Task: estimate the PBEsol on r2SCAN geometries result for interstitial P in amorphous Ta50N32O18 (geometry-optimized from the largest cavities, site average) (remark: not checked against measurements; a learned potential made the glass; the glass settled further at some sites).
Answer: solution energy with respect to elemental bulk P -1.01 eV

Q: What does r2SCAN+rVV10 give for a shorted capacitor of tetragonal (P4mm) PbTiO3 (001) between Cr(001) electrodes (16 cation planes thick, ending in TiO2 below and PbO above, bcc Cr strained to fit the film, abrupt single-domain model, polarized away from the top interface, at the interface that the polarization points away from) (remark: not checked against measurements)?
A: The surface density of contacts between the film's O and the electrode's Cr is 6.6 per nm², the shortest distance from a film oxygen atom to an electrode chromium atom is 1.71 Å, the mean contact distance d(O_film–Cr_electrode) is 1.71 Å, the surface density of contacts between the film's Pb and the electrode's Cr is 6.6 per nm², the shortest distance from a film lead atom to an electrode chromium atom is 2.68 Å and the mean contact distance d(Pb_film–Cr_electrode) is 2.68 Å.

Q: What does GGA-PBEsol give for polar orthorhombic (space group No. 29) Hf0.5Zr0.5O2 co-substituted with La (6.25% of cation sites) and Ce (3.12% of cation sites) plus compensating O-site vacancies (1.56% of O sites) (zero external stress, one special quasi-random Zr15Hf14La2CeO63 cell, domain-wall-free switching with interchange of the spacer and polar layers) (remark: not checked against measurements)?
A: The ferroelectric switching energy barrier is 40.8 meV per formula unit, the energy offset of the reversed-polarization state from the starting state, without dopant migration is 16.1 meV per formula unit and the c-axis spontaneous polarization, half the polarization change on switching is 45.1 μC/cm².

Q: What does PBEsol on HSE06 geometries give for Si on the Ga site neighboring an As vacancy defect in GaAs (charge +1, spin 1/2, about Cs symmetry, nucleus: Ga with 4 As at 2.44 to 2.49 Å, 4.04 Å from the atom with the most spin) (remark: this charge is never the stable one; the isotropic part lacks core polarization)?
A: The isotropic hyperfine parameter a(⁶⁹Ga) is 74.4 MHz and the axial hyperfine coupling constant b of ⁶⁹Ga (with A∥ = a + 2b) is 7.07 MHz.

Task: estimate the PBEsol on HSE06 geometries result for Cr on the Zr site in monoclinic ZrO2 (charge 0, spin 1, about C1 symmetry, nucleus: Cr with 6 O at 1.79 to 2.33 Å, part of the defect and with the most spin) (remark: transition-metal guests' couplings missed their lab check; the orbital term is left out, and may be large).
Answer: A_iso(⁵³Cr) 27.1 MHz and anisotropic hyperfine constant b of ⁵³Cr (A∥ = a + 2b) -12.1 MHz

Q: What does HSE give for Pt on the Hf site in ordered Hf0.5Zr0.5O2 (#4) (ordered alloy) (remark: spin-orbit coupling matters here, and is left out; less sure for a partly filled d or f shell; the host's gap may be too narrow)?
A: The ε(0/1+) − Ev is 1.07 eV, the Ec − ε(0/1+) is 4.67 eV, the ε(4-/2-) − Ev is 4.11 eV and the Ec − ε(4-/2-) is 1.63 eV.

Task: estimate the r²SCAN result for an O atom (bonded to 3 Ga at 1.87 to 2.15 Å) in amorphous Ga-Zn oxide (Ga:Zn = 2:1) (defect-free, quenched sample 5) (remark: such values missed their lab check; a learned potential made the glass).
Answer: ¹⁷O NMR quadrupolar coupling parameter C_Q 4.32 MHz and EFG tensor asymmetry 0.61

Q: What does r2SCAN+rVV10 give for Zn/Hf co-substituted AlN in the layered hexagonal phase, kept flat, with cation-site fractions of 8.33% and 8.33%, respectively (film constrained in plane to the (0001) net of the wurtzite phase, equibiaxial strain -2%, alloy modeled by one Al40Zn4Hf4N48 SQS)?
A: The cell volume divided by the number of cation sites is 19.38 Å3, the c/a ratio is 1.505 and the mean biaxial stress (tension positive) is -42.5 GPa.

Q: What does DD-PBE0 give for Cl_O in amorphous In-Ga-Zn-O (In:Ga:Zn = 10:1:1) (at an O site with original In–O bond lengths of 2.01, 2.12 and 2.14 Å) (remark: a learned potential made the glass; not checked against measurements; one site in one model; includes a lasting rearrangement of the glass)?
A: The Fermi level, counted upwards from the conduction band minimum, at which the ion takes two electrons and parts into a neutral O vacancy and a distant ion (charge +1) is 0.22 eV.

Q: What does PBEsol on HSE06 geometries give for vanadium on the Ge site in rutile GeO2 (charge 0, spin 1/2, about D2h symmetry, nucleus: V with 6 O at 1.91 to 1.92 Å, part of the defect and with the most spin)?
A: The Voronoi spin population of the atom is 0.944 electrons.

Task: estimate the HSE06 on r2SCAN geometries result for an O atom (neighbours In at 2.15 Å (which has 6 O), In at 2.16 Å (5 O), In at 2.19 Å (5 O), In at 2.33 Å (4 O); 2.47 Å from the defect) at an O vacancy holding two H (charge 0; as two H on metals; the missing O was bonded to 4 In; nearest metals In at 2.0 Å, In at 2.2 Å, In at 2.3 Å, In at 2.4 Å and In at 3.3 Å) in In2O3 (amorphous) (remark: such values missed their lab check; a learned potential made the glass).
Answer: ¹⁷O NMR quadrupolar coupling parameter C_Q 2.57 MHz and EFG tensor asymmetry 0.47

Task: estimate the HSE result for O interstitial near the amorphous HfO2/amorphous InGaZnO4 interface (1.1 Å into the amorphous HfO2 from interface 2, bonded to 1 Hf + 1 O + 1 Zn at charge +2, bonded to 3 Hf at charge -2) (remark: one site in one model).
Answer: net spin moment, q = -2 0.00 μ_B, length of the shortest bond formed by the O atom, with Hf, charge state -2 2.027 Å and partial charge of the oxygen atom from intrinsic atomic orbitals, charge state -2 -0.77 e